Computed values

α-Al₂O₃ (R3̄c, No. 167), C(O)-N(O) associate, charge -1, atom: N with 3 Al at 1.83 to 1.91 Å and 1 C at 1.85 Å, part of the defect
functional: HSE06 ΔSCF on r2SCAN geometries
remark: such values missed their lab check
N 1s core-level shift with respect to N_O in the -1 charge state: 1.26 eV